Simulation summary

| compound | case | theory | largest Cl-V-Cl angle [degrees] |
|---|---|---|---|
| gaseous VEtCl3 | name: trichloro(ethyl)vanadium | ωB97X-D3(BJ) | 117 |